DFT results

formula  space group  case  theory  remark  result
3-atom molybdenum nucleus on the clean monoclinic WO3(001) surface  -  most stable structure located, not reacted with the substrate  r2SCAN+rVV10  this method missed its lab check; may include a change of the surface itself; an atom lies within the surface; rests on an intact structure that is metastable against reacting with the surface  formation energy per atom relative to the bulk metal 1.73 eV; E_b = (E_slab + n E_atom − E_cluster/slab)/n 4.25 eV
ZnO  -  Rh_Zn center, charge +2, spin 1/2, about Cs symmetry, nucleus: O with 4 Zn at 1.94 to 1.98 Å, 4.95 Å from the atom with the most spin, mean of 2 alike  r2SCAN on HSE06 geometries  in a test radical the isotropic part was over 25% off the all-electron value  isotropic ¹⁷O HFCC -4.20 MHz; ¹⁷O anisotropic hfi parameter (A∥ − a)/2 -1.74 MHz
substrate-free TiO2 film (tetragonal rutile, P42/mnm) with (110) orientation and 6 layers of cations  -  2×1 cell, bare, 1 Hf_Ti per 38 Å² cell, dopants in the middle layers  one-shot HSE06 on r2SCAN+rVV10 orbitals and geometries  not checked against measurements  solution energy (taking up monoclinic HfO2 and giving off rutile TiO2) 0.504 eV per Hf
amorphous indium zinc oxide with an atomic In:Zn ratio of 1:1  -  H atom (neighbours In at 1.76 Å (which has 3 O), Zn at 2.09 Å (4 O); nearest O at 2.40 and 2.58 Å) at an O vacancy with one H 2.7 Å away (charge 0; as H on metal; the missing O was bonded to 2 In and 1 Zn; the metals nearest to the vacant site are In at 1.7 Å, Zn at 2.1 Å, In at 2.2 Å, In at 3.1 Å and Zn at 3.7 Å)  LAK on r2SCAN geometries  not checked against measurements; a learned potential made the glass; this form is never the stable one in HSE06  ¹H isotropic hyperfine parameter a 226 MHz; smallest-magnitude principal value of the ¹H hyperfine tensor 224 MHz; principal value of A(¹H) with the second-largest magnitude 226 MHz; principal ¹H hyperfine coupling constant of greatest magnitude 227 MHz
anatase (TiO2)  -  (N_O + N_O) complex, charge -1, spin 1/2, about C1 symmetry, nucleus: Ti with 5 O at 1.92 to 2.00 Å and 1 N at 1.97 Å, 1.97 Å from the atom with the most spin  PBEsol on HSE06 geometries  this charge is never the stable one  isotropic HFCC of titanium-47 2.77 MHz; A_dip(⁴⁷Ti) (A∥ = A_iso + 2A_dip) 0.27 MHz; Voronoi atomic spin population ρ -0.009 electrons
W  Pm-3n, cubic  chlorine diffusing interstitially  RPBE + harmonic transition-state theory on rescaled r2SCAN geometries and vibrations  not checked against measurements; most of the impurity would be trapped at vacancies, so a measured diffusivity would be lower  log₁₀[D(100 °C)/(m² s⁻¹)] -19.1; log₁₀[D(400 °C)/(m² s⁻¹)] -13.2; log₁₀[D(800 °C)/(m² s⁻¹)] -10.5; apparent activation energy of the diffusion coefficient at 400 °C 0.98 eV; log10 D_0 (D_0 in m²/s, T = 400 °C) -5.9
HfO2  Pca21, orthorhombic  W_Hf center, total spin moment of 1 μB in the -3 charge state and 0 μB in the -4 charge state  HISS  such values missed their lab check  ΔE_rel at q = -3, initial geometry q = -4 1.33 eV; electron–phonon coupling strength (Huang–Rhys factor) in charge state -3, from the geometry of charge state -4 61; effective vibrational energy ħΩ of the charge -3 state along the -3/-4 configuration coordinate 18 meV; ΔE_rel at q = -4, initial geometry q = -3 1.01 eV; electron–phonon coupling strength (Huang–Rhys factor) in charge state -4, from the geometry of charge state -3 48; effective vibrational energy ħΩ of the charge -4 state along the -3/-4 configuration coordinate 16 meV
wurtzite GaN  P63mc  B on Ga's site next to Li on Ga's site, net spin 1 μB at charge -1 and 0 μB at charge -2  r²SCAN  this method missed its lab check  (-/2-) double acceptor level above the valence band 0.88 eV; (-/2-) double acceptor level below the conduction band 1.48 eV
HfZrO4  P-1  Pd on Zr's site, an ordered alloy  HSE06  a charge may not be stable  0–0 transition energy for electron capture starting from charge state -1 3.03 eV; relaxation energy for electron capture in charge state -1 1.95 eV; average phonon energy ⟨ħω⟩ for electron trapping at a defect of charge -1 44 meV; classical CC-diagram barrier to nonradiative electron trapping by a defect of charge -1 0.15 eV; free-to-bound emission peak (radiative electron capture, initial q = -1) 1.07 eV; emission linewidth at 300 K for electron capture by the -1 charge state 0.83 eV
HfN  Fm-3m, cubic  suspended (110)-oriented film, 0.48 nm in thickness,, 3 atomic layers thick, [1-10] transport at 300 K, states projected onto atom-centered spheres  r²SCAN  magnetic here, unlike the bulk, perhaps spuriously  fraction of the ballistic conductance carried by layer 1 from the top (Hf/N) 41.8 %; fraction of the ballistic conductance carried by layer 2 from the top (Hf/N) 16.3 %
clean Mo(110) surface  -  C atom (in C4H11NSi; bonded to 2 H, N and C, and to Mo of the surface) of reacted SiH3(NEt2) (split into C4H11NSi (on Mo) and 2 × H (on Mo)), adsorbed at a surface density of 0.89 × 10¹⁴ per cm²  r2SCAN on r2SCAN+rVV10 geometries  other products may be lower  ground-state QTAIM charge of C 0.30 e; Bader charge of C with the core hole (hole charge included) -0.77 e; Bader electrons gained by the adsorbate upon core-hole creation (overestimates the charge transfer) 0.65
Ge(110), with one H on each top Ge atom  -  etch step (*Ge)(*GeH)2Ge(NH2) + HCl(g) → (*Ge)(*GeH)GeCl(NH2) + *GeH2 (HCl breaking the Ge-Ge chain bond), 1.36 nm² cell  rev-vdW-DF2//r2SCAN+rVV10  r2SCAN+rVV10 missed its lab check on barriers; a higher saddle may lie on the way; a proton is already shared or passed in the adsorbed state  forward barrier from the adsorbed state 1.95 eV
near-interface V_Si in the HfO2/SiO2/Si(110) gate stack  -  6.5 Å into the silicon beneath its SiO2-covered top (110) surface (interface 1), position bonded to 4 Si  r²SCAN  one site in one model; a nearby site is lower; a lower state of another sort isn't counted; a broken-symmetry spin state; the same calculation in HSE06 missed its lab check  effective electron correlation energy, U_eff, of the defect in charge state +1 0.35 eV; effective electron correlation energy, U_eff, of the defect in charge state 0 0.53 eV; effective electron correlation energy, U_eff, of the defect in charge state -1 0.16 eV
reaction Ru(Me-amd)2(CO)2* + O* → Ru(Me-amd)(CO)2* + CH3NC(CH3)(O)NCH3* on Ru(10-15) precovered with 5.9 O per nm²  -  1.69 nm² cell, Me-amd: N,N'-dimethylacetamidinate  r2SCAN+rVV10//rev-vdW-DF2  the same calculation in rev-vdW-DF2 missed its lab check on clean surfaces' barriers; the layer rearranges into a higher form than its reference, and a lower one may exist; the search may have missed a lower arrangement of the layer; the path's real top is probably higher; only an estimate, as no saddle converged; it binds differently on the clean surface; the clean surface's cell may differ in width; the clean surface's value is doubtful  ΔE_TS relative to the clean surface (gas-phase reference for both) 1.18 eV
transition state for H diffusion into Al/Ru-terminated RuAl(110)  -  1.3 H/nm², most stable surface site ↔ most stable subsurface site within the top 2.15 Å  rev-vdW-DF2  -  vibrational wavenumber of H in the frozen host (lower of two modes normal to the path) 704 cm-1; higher frequency of the two H modes orthogonal to the reaction coordinate in a rigid host 1433 cm-1
substitutional Si on Al sites at the IrAl(110)/O-terminated α-quartz SiO2(0001) coincidence interface  -  1 solute per 1.27 nm², 10:6 surface unit cell match, twist angle 0°, SiO2 strain 1.4% and -0.6%  RPBE  not checked against measurements; an idealized interface, with no sites tried inside the SiO2; the partner has distorted  impurity segregation energy at the most favourable site with respect to a substitutional lattice site in bulk IrAl (negative = exothermic) -1.22 eV
amorphous Ga-Zn oxide (Ga:Zn = 5:1)  -  O atom (bonded to 3 Ga at 1.83 to 1.93 Å), defect-free, quenched sample 4  HSE06 on r2SCAN geometries  such values missed their lab check; a learned potential made the glass  ¹⁷O QCC (C_Q) 4.69 MHz
aqueous Hf(OH)2F-OHf(OH)3 + H3PO4 reaction (Hf–O cleavage, HfO2 cluster model)  -  3 additional explicit H₂O, etchant at 1 mol L⁻¹, path starting with binding of the new group at the metal center  LC-ωPBE-D3(BJ)/SMD//B3LYP-D4  this method missed its lab check; includes the metal's uptake of water; the metal may hold too few waters; forms with a further bridge, which can be much lower, were left out  relative Gibbs energy of the post-reaction complex (25 °C, separated reactants as zero) -126.7 kJ mol⁻¹
rhombohedral LaAlO3  -  Fe_Al center, minimum-energy configuration at every charge state  DD-r2SCAN  rough, as the host's stress is far from linear; not checked against measurements  pressure coefficient of the (0/-1) charge transition level with respect to the valence band edge 27 meV/GPa; shift per unit pressure of the (0/-1) trap depth measured from the conduction band edge, E_C − E_T -35 meV/GPa
oxidative addition (OA) saddle point of the gas-phase reaction PtCl2(CO) + HBr → PtHBrCl2(CO)  -  S = 0 pathway  ωB97X-D3(BJ)  -  absolute frequency of the imaginary mode 640 cm-1; d(C–Br) of the additional bond between the reactants 4.32 Å; MBO(C–Br) for the additional bond between reactants 1 and 2 0.13; net charge of the first reactant fragment from Hirshfeld population analysis 0.01 e
amorphous Ta2O5 with 4.7 OH per nm²  -  C atom (bonded to 2 O and C) of intact adsorbed acetic acid, coverage 0.79 per nm²  PBEsol ΔSCF on r2SCAN+rVV10 geometries  its lab check passed, but had no case like this; one small patch, and a learned potential made the glass; the surface is metastable, as it has a lower form; at best metastable, as a reacted form is lower; less sure, as electrons probably drifted into a level that the hole pulls down  E_B(C 1s) (adsorbate-free surface E_vac = 0, calibrated to one experimental line) 293.98 eV
alpha-As2Te3  C2/m  interstitial Au  DD-RSH-CAM  this charge state isn't settled  shortest Au–As separation, defect charge +1 2.60 Å; shortest Au–As separation, defect charge -1 2.56 Å
amorphous-phase In2O3  -  O atom (bonded to 4 In; 4.00 Å from the defect) at interstitial H (charge -1; as H on metal; nearest metals In at 1.8 Å, In at 2.0 Å, In at 3.1 Å, In at 3.2 Å and In at 3.2 Å)  r²SCAN  not checked against measurements; a learned potential made the glass; usually not the lowest form at this charge; without the cell's charged background, about 0.2 eV higher per unit of positive charge; with the core hole its sign may differ  initial-state ΔBE(O 1s) vs. the O mean in the defect-free film 0.10 eV; initial-state O 1s core-level shift (CLS) from the same atom's binding energy in the pristine structure -0.04 eV
β-Ga2O3  C2/m  P on O's site, on the O site with 3 Ga neighbours at a mean 1.87 Å, net spin 1 μB at charge +2 and 0 μB at charge +1, in a metastable form at charge +2  r2SCAN + one-dimensional multiphonon theory with HSE06 coupling  one charge is never the lowest (negative U); the host also self-traps holes; the repulsion is overstated; such values missed their lab check badly, and real capture can be far faster  direct multiphonon-emission cross section for valence-band hole capture at 300 K, q = +1 1.1e-21 cm²
polar orthorhombic (Pca21) Hf0.5Zr0.5O2 with N on 3.12% of the anion sites and compensating vacancies on 1.56% of the O sites  -  (111) film at +2% biaxial strain, one quasi-random Hf16Zr16O61N2 cell, uniform polarization reversal with oxygen crossing the cation planes, through Pbcm  r2SCAN+rVV10  -  mean anion travel with respect to the cation sublattice 0.758 Å; effective anion charge averaged over the switching path -2.03 e
aqueous-phase HF2⁻ + Ge(OGeH3)2(GeH3)-GeH3 step cleaving the Ge-Ge bond (cluster representation of germanium with native oxide)  -  1 M etchant, +3 explicit H2O, direct reaction, no adduct formed  B3LYP-D4/C-PCM  this method missed its lab check; ωB97M-V's barriers for Ge and SiGe are far above those from measured etch rates  Gibbs energy change at 25 °C on going from the structure at the foot of the ωB97M-V barrier to the one at its top 140.2 kJ mol⁻¹
TiF2* + H* → TiF* + HF* on Si/Ti-terminated C54-type TiSi2(131) (a < b < c setting)  -  -  RPBE//rev-vdW-DF2  -  activation barrier from reactants adsorbed at infinite separation 2.54 eV
AlEt3 adsorbed on bare AlN(10-10)  -  coverage 1.08 per nm², intact  r2SCAN+rVV10  partly dissociated, with a bond stretched by over 18%; at best metastable, as a reacted form is lower in r2SCAN+rVV10  net Bader charge of the adsorbate -0.08 e; adsorbate-induced shift of the vacuum level -0.53 eV
cation–anion co-doped tetragonal Hf0.5Zr0.5O2 (P42/nmc) with Al on 3.12% of cation sites and H on 1.56% of anion sites  -  zero pressure, one Zr16Hf15AlO63H SQS  HSE06 on r2SCAN+rVV10 geometries  the same calculation in r2SCAN+rVV10 missed its lab check  relative energy with respect to the ferroelectric Pca2_1 phase 38.1 meV per formula unit
wet-etch step in which aqueous H2PO4⁻ breaks the Si-O bond of Si(OH)2-O in a Si(OH)2O(SiH2O)2 ring model of strained SiO2  -  3 additional explicit H₂O, etchant at 1 mol L⁻¹, associative reaction path  ωB97M-V/SMD//B3LYP-D4  this method missed its lab check; the change with temperature is unreliable  Gibbs free energy barrier at 80 °C (largest rise from the reactants or any preceding minimum) 71.1 kJ mol⁻¹; lg(k/s⁻¹) per bond from Eyring theory at 80 °C and c(etchant) = 1 mol/L 2.4; Gibbs free energy barrier at 160 °C (largest rise from the reactants or any preceding minimum) 87.9 kJ mol⁻¹; lg(k/s⁻¹) per bond from Eyring theory at 160 °C and c(etchant) = 1 mol/L 2.4
SiH4 adsorbed on Ru/Si-terminated CsCl-type RuSi(110) precovered with 3.1 PF3 per nm²  -  surface cell area 0.97 nm²  rev-vdW-DF2  -  net Bader charge of the adsorbate 0.11 e; change in work function due to adsorption -0.18 eV; highest harmonic wavenumber of the adsorbate 2152 cm-1
amorphous Ga-Zn oxide (Ga:Zn = 2:1)  -  Zn atom (bonded to 4 O and 1 H; to 5 O without the defect; 1.78 Å from the defect) at an O vacancy holding two H (charge +2; as one H on metal and a hydroxyl; the missing O was bonded to 2 Ga and 2 Zn; nearest metals Ga at 1.7 Å, Ga at 2.3 Å, Zn at 2.4 Å, Zn at 2.5 Å and Ga at 3.5 Å)  r²SCAN  such values missed their lab check; a learned potential made the glass  C_Q(⁶⁷Zn) 11.9 MHz; asymmetry η_Q of the quadrupole coupling tensor 0.56